Simulation summary

Formula  Symmetry  System  Theory  Remark  Result
TaHfS3Se  P3m1  -  hybrid DFT (HSE06)  -  N(E) within ~0.2 eV of EF 0.339 states/eV per atom
La2PdSi3  Pmm2  +2% biaxial strain in the (001) plane  DFT (r2SCAN)  -  N(E) within ~0.2 eV of EF 0.393 states/eV per atom; energy difference ΔE with respect to the unstrained lattice 9.063 meV atom⁻¹; half-trace of the in-plane stress tensor (compression negative) 3.176 GPa
Mo2Ti3  R-3m  (0001) biaxial strain, ε∥ = +2%, ε⊥ = 0  hybrid DFT (HSE06)  -  N(E) within ~0.2 eV of EF 0.715 states/eV per atom; energy difference ΔE with respect to the unstrained lattice 16.91 meV atom⁻¹; half-trace of the in-plane stress tensor (compression negative) 7.845 GPa
AlHfInY  P4mm  -  hybrid DFT (HSE06)  -  N(E) within ~0.2 eV of EF 0.636 states/eV per atom
GaN3Zr4  Pm-3m  -  DFT (LDA)  -  N(E) within ~0.2 eV of EF 0.351 states/eV per atom
C2Ge5Sn  R3m  -1.5% equibiaxial strain in (0001)  GFN1-xTB (tight binding)  -  N(E) within ~0.2 eV of EF 0.124 states/eV per atom; energy difference ΔE with respect to the unstrained lattice 3.601 meV atom⁻¹; half-trace of the in-plane stress tensor (compression negative) -2.097 GPa
AlCuIrPd  F-43m  -  DFT (r2SCAN)  -  N(E) within ~0.2 eV of EF 0.356 states/eV per atom; ⟨vF⟩ 5.744 10⁵ m/s; direction-averaged Drude plasma frequency 5.399 eV; orientationally averaged ρλ figure of merit 12.48 10⁻¹⁶ Ω m²
ZrTiTe4  P2/m  -3% uniaxial strain along [001]  r2SCAN+rVV10  doubtful  N(E) within ~0.2 eV of EF 0.307 states/eV per atom
RuTaW2  F-43m  -  LAK  -  N(E) within ~0.2 eV of EF 0.661 states/eV per atom
SrAuGe3  I4mm  -  hybrid DFT (HSE06)  -  N(E) within ~0.2 eV of EF 0.193 states/eV per atom
Al2CuPd  P4/mmm  using the PdCuZn2 cell parameters  hybrid DFT (HSE06)  -  N(E) within ~0.2 eV of EF 0.198 states/eV per atom; ⟨vF⟩ 12.70 10⁵ m/s
Pt2S3Te  P3m1  -  rev-vdW-DF2  -  N(E) within ~0.2 eV of EF 0.243 states/eV per atom
PdGe  P213  at 10 GPa  HSE12s  -  N(E) within ~0.2 eV of EF 0.236 states/eV per atom
Ge3Pd3Ti2V  Amm2  -  DFT (LDA)  not the ground state; doubtful  N(E) within ~0.2 eV of EF 0.703 states/eV per atom
AsHf2Zr2  P-3m1  -  rMS-RPBEl  -  N(E) within ~0.2 eV of EF 0.825 states/eV per atom
Pt5Sn2  P4/mmm  -  DFT-PBEsol  -  N(E) within ~0.2 eV of EF 0.201 states/eV per atom; isotropic shear modulus μ (Hill approximation) 68.28 GPa; modulus of elasticity (Hill average) 183.8 GPa; elastic tensor component C11 265.2 GPa; elastic tensor component C12 164.1 GPa; elastic tensor component C13 169.1 GPa